Computed values

compound	space group	case	functional	remark	result
ordered GaAs0.8Sb0.2	Cm	-	HSE06@PBE	-	calculated minimum direct band gap 0.942 eV
CeTe3	Cmcm	two-dimensional (2D) nanosheet, 1 layer	r2SCAN+rVV10	doubtful	DOS near E_F (about ±0.2 eV) 0.481 states/eV per atom; spin polarization near the Fermi level 60.75 %
Ge2N2O	Cmc2_1	(010) surface, 8.7 Å film	PBEsol	-	electron affinity χ 4.8 eV
ordered Mg1.5Zn0.5SnO4	R-3m	-	r2SCAN+D3(BJ)-ATM	-	formation energy from the elements -2.3 eV per atom